First-principles data

With PBE, we obtain for InCu in Pm-3m (remark: doubtful) an average band velocity magnitude at E_F of 11.34 10⁵ m/s.